Simulation summary

PBEsol on HSE06 geometries gives a S substitutional on N neighboring the Ga vacancy in wurtzite gallium(III) nitride (charge -1, spin 1/2, about C1 symmetry, nucleus: Ga with 3 N at 1.92 to 1.94 Å and 1 S at 2.27 Å, 5.27 Å from the atom with the most spin) (remark: the isotropic part lacks core polarization) an isotropic hf interaction constant a of ⁶⁹Ga of 9.37 MHz and a b(⁶⁹Ga) (axial hf term, A∥ = a + 2b) of 2.67 MHz.